First-principles data

Tl2Mn2InS6 (C2/m, monoclinic) was studied in r²SCAN, where its magnetic moment equals 0.6 μB per atom.
Within r²SCAN, Ti2VC2 (Cmcm, orthorhombic) is found to have a magnetic moment of 0.0 μB per atom.
AgHgBr4 (C2/m, monoclinic) was studied in r²SCAN+rVV10, where its magnetic moment equals 0.0 μB per atom.
Within r²SCAN, Mn3Pt5 (Cmmm, orthorhombic) is found to have a magnetic moment of 0.5 μB per atom.
Ca13Sc6F43 (R3) was studied in r²SCAN, where its magnetic moment equals 0.0 μB per atom.
C18H20CuN6O8 (P-1, triclinic) was studied in r²SCAN+rVV10, where its magnetic moment equals 0.0 μB per atom.
NaMo2O2Cl6 (C2/m, monoclinic) was studied in r²SCAN+U+rVV10, where its magnetic moment equals 0.0 μB per atom.
nickel trifluoride (NiF3) (C2, monoclinic) was studied in r²SCAN+U, where its magnetic moment equals 0.1 μB per atom.
ScMnCu4In2 (P4/mmm, tetragonal) was studied in r²SCAN, where its magnetic moment equals 0.5 μB per atom.
Within r²SCAN+U+rVV10, KCuVBr5 (C2/c, monoclinic) is found to have a magnetic moment of 0.2 μB per atom.
HfNi4 (P4/mmm, tetragonal) was studied in r²SCAN, where its magnetic moment equals 0.2 μB per atom.
Cs2KGdI6 (Fm-3m) was studied in r²SCAN+rVV10, where its magnetic moment equals 0.7 μB per atom.
Within r²SCAN, Sc3As2 (Pnma, orthorhombic) is found to have a magnetic moment of 0.0 μB per atom.
Within r²SCAN, Cr5S8 (C2/m, monoclinic) is found to have a magnetic moment of 0.6 μB per atom.
Within r²SCAN+U, FeAlF5 (Immm, orthorhombic) is found to have a magnetic moment of 0.0 μB per atom.
Within r²SCAN, Ca2Co2CP2 (C2/m) is found to have a magnetic moment of 0.0 μB per atom.